{"formula": "Li2NiBr4", "sg": "Cmmm", "xc": "r2SCAN+U", "hole effective mass along c [m_0]": 0.51, "hole effective mass along the a axis [m_0]": 10, "hole effective mass along b [m_0]": 33}
{"formula": "Sr2HfIrO6", "sg": "Fm-3m", "xc": "DFT (r2SCAN)", "elastic modulus c11 [GPa]": 374, "elastic modulus c12 [GPa]": 97.2, "elastic modulus c44 [GPa]": 64.8}